DFT results

Formula, Functional, Remark, "Relative energy of the substitutional Cl–vacancy pair on Cu sites, referenced to the most stable Cl state there [eV]"
diffusion of chlorine in bulk copper, PBEsol, the same calculation in r2SCAN missed its lab check, 0.47